Computed values

Pd₄Ni₄Ge₅Si₃ (space group Pm) / DFT (PBEsol) / mean density of states in a window of roughly ±0.4 eV centred on EF 0.306 states/eV per atom
zinc-blende ZnS, substitutional Cr impurity at the Zn site (CrZn), substituted fraction x = 1/16 / PET-OMat-S (machine-learned potential) / substitutional energy 1.39 eV
BaAu₂SiS₃Se (space group P1) / DFT (r2SCAN) / a-axis lattice constant 6.360 Å / cell parameter along the b axis 6.440 Å / unit-cell edge length c 6.508 Å
BaMgPt₂Zn (space group I4̄m2), substitutional Au impurity at the Pt site (AuPt), substituted fraction x = 1/10 / r2SCAN+SOC / mean density of states in a window of roughly ±0.4 eV centred on EF 0.362 states/eV per atom
Ti₃Rh₂NiGaAl₂ (space group Amm2), neutral Ni-on-Ti antisite defect (NiTi) (site 2 of 2), 27-atom supercell / SOGGA11 / mean density of states in a window of roughly ±0.4 eV centred on EF 0.645 states/eV per atom
Ca3Au2AgIn3 (space group P-62m) / DFT (r2SCAN) (remark: doubtful) / mean density of states in a window of roughly ±0.2 eV centred on EF 0.492 states/eV per atom
PtBiSb (space group P2₁3) / DFT (LDA) (remark: doubtful: it includes the strain energy of another functional's geometry) / heat of formation -0.28 eV/atom
CoWP₂ (space group P6₃/mmc), substitutional Cu impurity at the Co site (CuCo), substituted fraction x = 1/8 / r2SCAN-L (remark: doubtful: it includes the strain energy of another functional's geometry) / substitutional energy 1.17 eV
NiAg₇Au₄In₄ (space group P4̄3m) / DFT (PBEsol) / mean density of states in a window of roughly ±0.4 eV centred on EF 0.330 states/eV per atom
AgAuAs2O4 (space group Pm) / r2SCAN+D3(BJ) / mean atomic volume 15.1 Å³/atom
MgCd2Zn4O7 (space group Cm), neutral Cd vacancy (site 2 of 2), 42-atom cell / r2SCAN+D3(BJ) / net magnetic moment of the simulation cell (spin only) 2 μB / highest spin magnetic moment among all atomic sites 0.104 μB
Ti₃Bi (space group C2), neutral Bi vacancy defect (VBi), 32-atom supercell, Ti-rich conditions / DFT (PBEsol) / energy of formation 1.82 eV
MoIr₂(101) surface (space group I4₁/amd), 7.6 Å thick layer / SCAN+rVV10 / electron work function 5.04 eV
Cr₄AlB₆ MAB phase, substitutional In impurity at the Al site (InAl), substituted fraction x = 1/4 / DFT (PBEsol) / substitutional energy 1.98 eV
NbWMo2 (space group F-43m), (110) surface, 9.0 Å film / MS-PBEl / electron work function 4.47 eV
manganese antimony telluride (MnSb₂Te₄) (space group P1̄), substitutional Cu impurity at the Mn site (CuMn) (site 2 of 2), substituted fraction x = 1/4 / GAM (remark: not the ground state) / net magnetic moment of the simulation cell (spin only) 14 μB / highest spin magnetic moment among all atomic sites 4.225 μB